Calculated properties

| Formula | Symmetry | Method | Softest optical mode frequency at the Γ point (r2SCAN, negative for an unstable mode) [cm-1] | Highest Γ-point phonon frequency without LO-TO splitting (r2SCAN) [cm-1] | DFT (r2SCAN) frequency of the lowest-lying period-doubling lattice mode (imaginary taken as negative) [cm-1] | r²SCAN minimum phonon frequency (negative if imaginary, otherwise set to 0) [cm-1] | Upper limit of the r2SCAN phonon spectrum [cm-1] | Mean vibrational frequency from the r²SCAN functional [cm-1] |
|---|---|---|---|---|---|---|---|---|
| PbGeF<sub>8</sub> | C2/m | r²SCAN+rVV10, harmonic | 68 | 749 | 29 | 0 | 773 | 298 |